DFT results

wurtzite AlN in P63mc, Sc on Al's site next to Y on Al's site, charge -1, spin 1/2, about C1 symmetry, nucleus: Y with 5 N at 2.15 to 3.00 Å, part of the defect, 3.05 Å from the atom with the most spin by DD-PBE0 on HSE06 geometries (remark: hardly checked against measurements for such a metal; the isotropic part lacks core polarization) → ⁸⁹Y isotropic hyperfine coupling constant -37.1 MHz, Y-89 axial HFCC b (A∥ = a_iso + 2b) -10.9 MHz